Within r²SCAN, Al₂NiRu₂ in I4mm (-1.2% axial strain in the [001] direction) is found to have a mean strain normal to the load axis of 0.458 %.